Within DFT-r2SCAN, sodium strontium tin bromide (Na₂SrSnBr₆) (R3) (on the lattice of Na2CaSnBr6) (remark: without LO-TO splitting) is found to have a top zone-centre optical mode of 174 cm⁻¹.

La2Ir2Ni (Immm) (+1.5% biaxial strain in the (001) plane) was studied in DFT-PBEsol (remark: without LO-TO splitting), where its top zone-centre optical mode equals 218 cm⁻¹.